Computed values

Zr substituting for Co in D019 MoCo3 (P63/mmc) (1 in 18) was studied in PBEsol (remark: doubtful), where its net spin magnetic moment per cell equals 1.011 μB.
Silicon incorporated on the oxygen sublattice (SiO) (next to 2 Mg and 2 Ti) in karrooite (magnesium dititanate) (substituted fraction x = 1/30) was studied in mBEEF, where its net spin magnetic moment per cell equals 1.999 μB and its max. atomic spin moment m_s equals 0.511 μB.
Pb substituting for Bi in SrBi2S4 (R-3m) (1 in 8) was studied in PBEsol, where its net spin magnetic moment per cell equals 0.925 μB and its max. atomic spin moment m_s equals 0.195 μB.
N substituting for O (site 2 of 8) in SiO2 (C2/m) (1 in 24) was studied in r2SCAN, where its net spin magnetic moment per cell equals 1 μB and its max. atomic spin moment m_s equals 0.609 μB.
Within LMBJ, a neutral Ru-on-Te antisite in RuSeTe (P213) (24-atom cell) is found to have a net spin magnetic moment per cell of 2 μB and a max. atomic spin moment m_s of 1.264 μB.
Fe substituting for V in D022 VPd3 (I4/mmm) (1 in 8) was studied in PBEsol (remark: doubtful), where its net spin magnetic moment per cell equals 3.572 μB.
Chlorine incorporated on the selenium sublattice (ClSe) (site 1 of 2) in Be1 Se2 Zn1 (Pna21, no. 33) (substituted fraction x = 1/16) was studied in r2SCAN, where its net spin magnetic moment per cell equals 1 μB and its max. atomic spin moment m_s equals 0.138 μB.
Within HISS, ruthenium incorporated on the gallium sublattice (RuGa) (site 2 of 3) in As4 Ga3 In5 P4 (Cm, no. 8) (substituted fraction x = 1/6) (remark: doubtful) is found to have a net spin magnetic moment per cell of 0.500 μB and a max. atomic spin moment m_s of 0.460 μB.
Within TASK, a neutral rubidium monovacancy (VRb) (13-fold site) in O2 Rb5 Rh1 Se1 (P4/mmm, no. 123) (36-atom supercell) is found to have a net spin magnetic moment per cell of 7.001 μB and a max. atomic spin moment m_s of 1.346 μB.
Ag substituting for Si (site 1 of 3) in Fe11Si5 (Pm-3m) (1 in 10) was studied in PBEsol (remark: doubtful), where its net spin magnetic moment per cell equals 28.14 μB.
Barium incorporated on the strontium sublattice (BaSr) in Cr1 O6 Sc1 Sr3 (R-3c, no. 167) (16.7% Ba substitution) was studied in PBEsol (remark: not the ground state), where its net spin magnetic moment per cell equals 6 μB and its max. atomic spin moment m_s equals 2.354 μB.
Rhenium incorporated on the germanium sublattice (ReGe) in thortveitite-type scandium pyrogermanate (substituted fraction x = 1/6) was studied in optB88-vdW, where its net spin magnetic moment per cell equals 1 μB and its max. atomic spin moment m_s equals 0.698 μB.
Within r2SCAN, gallium incorporated on the silicon sublattice (GaSi) in Cu2 Fe1 S4 Si1 (Pmn21, no. 31) (substituted fraction x = 1/4) (remark: doubtful: the moment doesn't fit the electron count, so bands are partly filled on this k-mesh) is found to have a net spin magnetic moment per cell of 16.85 μB and a max. atomic spin moment m_s of 3.398 μB.
Mg substituting for Al (site 3 of 3) in In2Ga2Al3N7 (Cm) (1 in 6) was studied in r²SCAN+D3(BJ)-ATM (remark: doubtful: the moment doesn't fit the electron count, so bands are partly filled on this k-mesh), where its net spin magnetic moment per cell equals 0.688 μB and its max. atomic spin moment m_s equals 0.138 μB.
Boron incorporated on the silicon sublattice (BSi) in thortveitite-type indium disilicate (substituted fraction x = 1/8) was studied in optB86b-vdW+U, where its net spin magnetic moment per cell equals 0.999 μB and its max. atomic spin moment m_s equals 0.527 μB.
Lead incorporated on the manganese sublattice (PbMn) in F5 Mn1 Rb2 (P4/mmm, no. 123) (substituted fraction x = 1/4) was studied in r2SCAN, where its net spin magnetic moment per cell equals 3 μB and its max. atomic spin moment m_s equals 3.416 μB.
Within PBEsol, a neutral oxygen interstitial (O_i) in Ba2 N2 Zn1 (I4/mmm, no. 139) (25-atom supercell) is found to have a net spin magnetic moment per cell of 1.901 μB and a max. atomic spin moment m_s of 0.183 μB.
Nitrogen incorporated on the oxygen sublattice (NO) (5-fold site) in Cr1 Nb1 O6 Sr2 (C2/m, no. 12) (substituted fraction x = 1/18) was studied in r²SCAN+rVV10 (remark: not the ground state), where its net spin magnetic moment per cell equals 8 μB and its max. atomic spin moment m_s equals 2.430 μB.
Bi substituting for Te (next to 1 V and 2 Zr) in Zr3VTe8 (R-3m) (1 in 16) was studied in HSE06+D3(BJ), where its net spin magnetic moment per cell equals 3.353 μB and its max. atomic spin moment m_s equals 2.138 μB.
Within LDA, a neutral Rb interstitial in CsRbLi4Sb2 (Pmm2) (32-atom cell) (remark: doubtful) is found to have a net spin magnetic moment per cell of 0.008 μB and a max. atomic spin moment m_s of 0.001 μB.
Within OFR2, titanium incorporated on the scandium sublattice (TiSc) in F6 Fr2 Rb1 Sc1 (Fm-3m, no. 225) (substituted fraction x = 1/4) is found to have a net spin magnetic moment per cell of 1 μB and a max. atomic spin moment m_s of 0.895 μB.
Indium incorporated on the silicon sublattice (InSi) in tristrontium silicate (P4/ncc, no. 130) (substituted fraction x = 1/4) was studied in PBEsol, where its net spin magnetic moment per cell equals 1 μB and its max. atomic spin moment m_s equals 0.220 μB.
A neutral P vacancy (site 1 of 2) in Al3PAsSb (P1) (48-atom cell) was studied in TASK, where its net spin magnetic moment per cell equals 0.994 μB and its max. atomic spin moment m_s equals 0.180 μB.
A neutral Pb-on-S antisite in MgPb2S2Se (P-3m1) (24-atom cell) was studied in CAM-B3LYP (remark: doubtful: the moment doesn't fit the electron count, so bands are partly filled on this k-mesh), where its net spin magnetic moment per cell equals 0.986 μB and its max. atomic spin moment m_s equals 0.225 μB.
Within PBEsol, arsenic incorporated on the oxygen sublattice (AsO) in Ga1 La1 O1 S2 (Pbcm, no. 57) (substituted fraction x = 1/8) is found to have a net spin magnetic moment per cell of 1 μB and a max. atomic spin moment m_s of 0.247 μB.
A neutral zinc monovacancy (VZn) (site 5 of 5) in Cd1 S1 Se5 Zn5 (P3m1, no. 156) (36-atom supercell) was studied in r2SCAN (remark: doubtful: the moment doesn't fit the electron count, so bands are partly filled on this k-mesh), where its net spin magnetic moment per cell equals 0.635 μB and its max. atomic spin moment m_s equals 0.080 μB.
Within r2SCAN, silicon incorporated on the phosphorus sublattice (SiP) (next to 2 Al and 2 B) in Al3 As1 B1 P3 (Pmm2, no. 25) (substituted fraction x = 1/12) is found to have a net spin magnetic moment per cell of 1 μB and a max. atomic spin moment m_s of 0.189 μB.
Lu substituting for Gd in Gd2Ti2O7 (Fd-3m) (1 in 8) was studied in TASK, where its net spin magnetic moment per cell equals 49 μB and its max. atomic spin moment m_s equals 6.745 μB.
Within PBEsol, vanadium incorporated on the titanium sublattice (5-fold site) in titania(B) (C2/m, no. 12) (substituted fraction x = 1/12) is found to have a net spin magnetic moment per cell of 1 μB and a max. atomic spin moment m_s of 0.646 μB.
Within rVV10, tantalum incorporated on the antimony sublattice (TaSb) (site 2 of 2) in hexagonal GST-147 (P-3m1, no. 164) (substituted fraction x = 1/12) (remark: doubtful: the moment doesn't fit the electron count, so bands are partly filled on this k-mesh) is found to have a net spin magnetic moment per cell of 1.778 μB and a max. atomic spin moment m_s of 0.983 μB.
Within r2SCAN, copper incorporated on the palladium sublattice (CuPd) in Mn1 O4 Pd1 (P21/c, no. 14) (substituted fraction x = 1/6) (remark: doubtful: the moment doesn't fit the electron count, so bands are partly filled on this k-mesh) is found to have a net spin magnetic moment per cell of 2.734 μB and a max. atomic spin moment m_s of 2.493 μB.
A neutral arsenic monovacancy (VAs) (8-fold site) in As3 Be4 Rb1 (P4/mmm, no. 123) (64-atom supercell) was studied in r2SCAN, where its net spin magnetic moment per cell equals 1 μB and its max. atomic spin moment m_s equals 0.040 μB.